DFT results

## Ga2In2SSe3, 2D sheet, biaxially strained in plane by -0.75%
HSE06@PBE results
calculated direct band gap: 2.774 eV

## WS3 (space group P4/ncc)
HSE06@PBE results
calculated direct band gap: 1.465 eV

## Al2InN3 (space group P-3m1), biaxial ε_∥ = +2%, (0001) plane
PBEsol+D3 results
calculated direct band gap: 2.317 eV

## Cd2Cl7K3 (space group I4/mmm)
PBE results
calculated direct band gap: 2.829 eV

## Ge2Sb2Se5 (space group P-3m1)
r2SCAN results
calculated direct band gap: 0.206 eV

## paraelectric ISSb
r2SCAN+D3(BJ) results
calculated direct band gap: 1.986 eV
experiment: smallest direct gap 1.88 eV (paraelectric, along c, 298 K, E parallel to c, absorption edge)

## W3MoS7Se (space group P3m1), +1% biaxial strain in the (0001) plane
HSE06@PBE results
calculated direct band gap: 1.467 eV

## GeO4Te (space group Cmmm), in the unit cell of SnTeO4
PBEsol results
calculated direct band gap: 1.099 eV